zircon-type scandium orthovanadate [I4₁/amd], vanadium-site lanthanum (La_{V}), 25% La; DFT-PBEsol; cell spin magnetic moment 2 Bohr magnetons; max. atomic spin moment m_s 0.720 Bohr magnetons
Sr₄RuFe₃O₁₂ [P4/mmm], neutral boron at an interstitial site (Bᵢ), 40-atom cell; DFT-PBEsol; density of states N(E) averaged over approximately E_F ± 0.4 eV 0.403 states/eV per atom; spin polarisation near the Fermi level -13.42 %; max. atomic spin moment m_s 2.716 Bohr magnetons